First-principles data

crystal; system; theory; remark; result
m-phase HfO2(010) film between TiN(001) contacts with 3.7 added oxygen atoms per square nanometer; "O atom (bonded to 1 Ti at 1.82 Å and 1 Hf at 1.95 Å with an angle of 119°; 1.9 Å into the monoclinic HfO2(010) from the electrode's outer plane) in a stack"; PBEsol ΔSCF on r²SCAN geometries; "atoms' shifts narrowly missed their lab check; one small model of the interface; the oxide's binding energies are probably too high"; core-level O 1s binding energy (from the Fermi level, calibrated to one measured line) 530.02 eV
α-cristobalite SiO2(101) with 4.9 single silanols per nm²; "surface O atom (bonded to Si, and to Hf of the adsorbate; 0.1 Å above the adsorbate-free surface's top heavy atom) beside the adsorbed product of the step O-Hf(MeCp)2(OMe)* + H2O → O-Hf(MeCp)2(OH)* + MeOH (earlier: Hf(MeCp)2Me(OMe) binds at O-H and loses Me as CH4), coverage 0.61 per nm²"; r²SCAN ΔSCF on r²SCAN+rVV10 geometries; "its lab check passed, but had no case like this; the product may have lower forms"; "core-level O 1s binding energy (from the vacuum level of the adsorbate-free surface, calibrated to one measured line) 536.47 eV; core-level O 1s binding-energy shift (relative to the substrate's own line) -1.51 eV; initial-state part of the O 1s shift (relative to the substrate's own line) -0.76 eV; final-state (screening) part of the O 1s shift (relative to the substrate's own line) -0.75 eV"